Calculations on LaBiGeN2O2 (P3m1) with MACE-MPA-0 (machine-learned potential) yield a G_VRH of 21.89 GPa, a Hill Young's modulus EH of 61.04 GPa, an elastic stiffness c11 of 124.5 GPa, an elastic stiffness c12 of 67.96 GPa, an elastic stiffness c13 of 72.97 GPa and an elastic stiffness c33 of 218.4 GPa.